Simulation summary

[r²SCAN] Rh2AuBi2 (#127): electrons per atom (filled shells, Bi 6p) = 3.0, band centre from the Fermi level (filled shells, Bi 6p) = -3.94 eV
[r²SCAN] 2H-silver indium oxide: electrons per atom (filled shells, Ag 4d) = 9.7, band centre from the valence band top (filled shells, Ag 4d) = -2.72 eV, electrons per atom (filled shells, In 5s) = 0.5, band centre from the valence band top (filled shells, In 5s) = -5.51 eV, electrons per atom (filled shells, In 5p) = 0.7, band centre from the valence band top (filled shells, In 5p) = -3.78 eV
[r2SCAN+rVV10] Cs2AgVS4 (#70): electrons per atom (filled shells, S 3p) = 4.8, band centre from the valence band top (filled shells, S 3p) = -2.15 eV
[r2SCAN+U] Tl2NiRh3F12 (#166): electrons per atom (filled shells, Rh 4d) = 7.2, band centre from the Fermi level (filled shells, Rh 4d) = -2.95 eV, electrons per atom (filled shells, F 2p) = 5.6, band centre from the Fermi level (filled shells, F 2p) = -6.22 eV